HSE06 run on YNiAl₂ (space group Cmcm, orthorhombic), r2SCAN-relaxed structure, a < c < b finished: ρ₀λ product along a (constant mean free path approximation) = 12.1 ×10⁻¹⁶ Ω m², (ρ₀λ)_b, constant mean free path = 19.5 ×10⁻¹⁶ Ω m², resistivity–mean free path product for transport along c, constant-λ approximation = 26.8 ×10⁻¹⁶ Ω m², resistivity times electron mean free path (same λ for all states, from the directional mean of the conductivity) = 17.5 ×10⁻¹⁶ Ω m²
HSE06 run on Sc₄Ir₇Ge₆ (space group Im3̄m, cubic), r2SCAN-relaxed structure finished: ρ₀λ product (constant mean free path approximation) = 25.9 ×10⁻¹⁶ Ω m²
r²SCAN run on CaPdPb (space group P6̄2m, hexagonal), r2SCAN-relaxed structure finished: ρ₀λ product along a (constant mean free path approximation) = 22.3 ×10⁻¹⁶ Ω m², resistivity–mean free path product for transport along c, constant-λ approximation = 17.9 ×10⁻¹⁶ Ω m², resistivity times electron mean free path (same λ for all states, from the directional mean of the conductivity) = 20.6 ×10⁻¹⁶ Ω m²
LAK run on AuBe (space group P2₁3, cubic), r2SCAN-relaxed structure finished: ρ₀λ product (constant mean free path approximation) = 13.4 ×10⁻¹⁶ Ω m²
LAK run on antiperovskite Ca₃TlN, r2SCAN-relaxed structure finished: ρ₀λ product (constant mean free path approximation) = 17.1 ×10⁻¹⁶ Ω m²
r²SCAN + SOC run on Ba5Al5Sn (space group P-6m2), r2SCAN structure finished: ρ₀λ product along a (constant mean free path approximation) = 45.1 ×10⁻¹⁶ Ω m², resistivity–mean free path product for transport along c, constant-λ approximation = 52.9 ×10⁻¹⁶ Ω m², resistivity times electron mean free path (same λ for all states, from the directional mean of the conductivity) = 47.4 ×10⁻¹⁶ Ω m²
r²SCAN + SOC run on La₃Ni₄Si₄ (space group Immm, orthorhombic), r²SCAN geometry, a < b < c setting finished: ρ₀λ product along a (constant mean free path approximation) = 12.6 ×10⁻¹⁶ Ω m², (ρ₀λ)_b, constant mean free path = 15.1 ×10⁻¹⁶ Ω m², resistivity–mean free path product for transport along c, constant-λ approximation = 24.6 ×10⁻¹⁶ Ω m², resistivity times electron mean free path (same λ for all states, from the directional mean of the conductivity) = 16.1 ×10⁻¹⁶ Ω m²
LAK run on IrCuB (space group Fdd2, orthorhombic), structure optimized with r2SCAN, axes chosen so that b > a > c finished: ρ₀λ product along a (constant mean free path approximation) = 51.0 ×10⁻¹⁶ Ω m², (ρ₀λ)_b, constant mean free path = 41.8 ×10⁻¹⁶ Ω m², resistivity–mean free path product for transport along c, constant-λ approximation = 33.7 ×10⁻¹⁶ Ω m², resistivity times electron mean free path (same λ for all states, from the directional mean of the conductivity) = 41.0 ×10⁻¹⁶ Ω m²